We ran r2SCAN+U on monoclinic Tl2ZnV3F12 (thallium zinc vanadium fluoride) (C2/m) and found that its calculated energy gap including spin-orbit interaction is 0.00 eV.
When monoclinic intermetallic Mg2NiGa2 (C2/m) is calculated with DFT-r2SCAN, the volume per atom is 17.0 Å³ per atom.